Within WC, NaAgCdGeSe4 (I-4) is found to have a ΔHf of -0.45 eV/atom.
TiAsPS6 (R3) was studied in r²SCAN+D3(BJ), where its ΔHf equals -0.63 eV/atom.
InAlPSb (Pmc21) was studied in PBEsol, where its ΔHf equals -0.18 eV/atom.
Within PBEsol, BaCoPtP2 (I-4m2) is found to have a ΔHf of -0.82 eV/atom.
KHCl2 (I4/mcm) was studied in LDA (remark: doubtful: it includes the strain energy of another functional's geometry), where its ΔHf equals -1.47 eV/atom.
Hg3Te2I2 (I213) was studied in PBEsol, where its ΔHf equals -0.31 eV/atom.
SrAuSn (P4/nmm) was studied in PBEsol, where its ΔHf equals -0.64 eV/atom.
As measured, MgCrO4 (phase not stated) has a formation enthalpy of -321.1 kcal/mol (298 K). Within LDA, MgCrO4 (I41/amd) (remark: doubtful: it includes the strain energy of another functional's geometry) is found to have a ΔHf of -2.54 eV/atom.
Within HSE06, GeC7 (P-43m) (remark: doubtful: it includes the strain energy of another functional's geometry) is found to have a ΔHf of 0.74 eV/atom.
Experimentally, GeSe (Pnma) has a formation enthalpy of -50.3 kJ/mol, or -0.261 eV/atom (298.15 K, fluorine combustion calorimetry). Within rVV10, hexagonal germanium selenide is found to have a ΔHf of -0.25 eV/atom.
Experiment gives CuBiS2 (Pnma) a formation enthalpy of -138.2 kJ/mol, or -0.3581 eV/atom (298 K, EMF). CuBiS2 (Pnma) was studied in PET-MAD-S 1.6 (machine-learned potential), where its ΔHf equals -0.39 eV/atom.
CdHgS2 (Cm) was studied in r2SCAN, where its ΔHf equals -0.52 eV/atom.
Within MS-PBEl, TaHf2AlB8 (P6/mmm) (remark: doubtful: it includes the strain energy of another functional's geometry) is found to have a ΔHf of -0.65 eV/atom.
Within rSCAN, Sr2Al3Zn (R-3m) (remark: doubtful: it includes the strain energy of another functional's geometry) is found to have a ΔHf of -0.26 eV/atom.
Within r2SCAN, Mg2SiS4 (I-42m) is found to have a ΔHf of -1.30 eV/atom.
zinc aluminum selenide (I-42m) was studied in r²SCAN+rVV10, where its ΔHf equals -0.97 eV/atom.